{"formula": "orthorhombic O6Sn2Zr", "sg": "Pbcn, orthorhombic", "xc": "r2SCAN+rVV10", "energy of formation [eV per atom]": -2.54}
{"formula": "orthorhombic Sn5SrZn", "sg": "Cmc21, orthorhombic", "xc": "r2SCAN", "net moment [μB per atom]": 0.00}
{"formula": "trigonal PtS2Ti", "sg": "P3m1, trigonal", "xc": "r2SCAN", "volume [Å³ per atom]": 17.6}
{"formula": "AuCCr2 MAX phase", "xc": "r2SCAN", "volume [Å³ per atom]": 12.6}
{"formula": "ZrOs8B", "sg": "P-31m", "xc": "r2SCAN", "net moment [μB per atom]": 0.00}
{"formula": "tetragonal GeMo", "sg": "P4/nmm, tetragonal", "case": "no spin", "xc": "r2SCAN+rVV10", "volume [Å³ per atom]": 15.0}
{"formula": "rhombohedral Mg2N3Nb", "sg": "R3c, rhombohedral", "xc": "DD-r2SCANH with spin-orbit coupling", "computed band gap [eV]": 2.79}
{"formula": "orthorhombic O2Si", "sg": "Cmc21, orthorhombic", "case": "(110) facet", "xc": "r2SCAN+rVV10", "remark": "may be polar", "surface energy [J/m²]": 1.68, "experiment": "O2Si (amorphous): mean surface energy 0.259 J/m² (296 K, surface enthalpy, dried precipitated silica gel, heat of solution calorimetry)"}
{"formula": "triclinic AuCrF7", "sg": "P-1, triclinic", "xc": "r2SCAN+U+rVV10", "computed least direct gap [eV]": 1.22}
{"formula": "monoclinic Bi2CrS4", "sg": "C2/m, monoclinic", "xc": "r2SCAN+rVV10", "largest atomic moment [μB]": 2.83, "magnetisation [T]": 0.00, "lead of parallel spins over the best other order [meV per magnetic atom]": -3}
{"formula": "LiNbVMoB6", "sg": "Pnma", "xc": "r2SCAN", "volume [Å³ per atom]": 9.1}
{"formula": "monoclinic FMnO3Ti", "sg": "Cc, monoclinic", "xc": "r2SCAN+U", "energy of formation [eV per atom]": -2.83}
{"formula": "tetragonal AgCuN2Te2Th2", "sg": "P-4m2, tetragonal", "xc": "r2SCAN", "volume [Å³ per atom]": 21.3}
{"formula": "orthorhombic GeS5Sc2", "sg": "Imm2, orthorhombic", "xc": "r2SCAN+rVV10", "net moment [μB per atom]": 0.00}
{"formula": "orthorhombic In8P6S3", "sg": "Imm2, orthorhombic", "xc": "r2SCAN+rVV10", "energy of formation [eV per atom]": -0.44}
{"formula": "Be3WN4", "sg": "I-42m", "xc": "derived from r2SCAN and from AFQMC on cohesion (with the RPA's size correction)", "cohesive energy by AFQMC per volume [eV/Å³]": 0.648}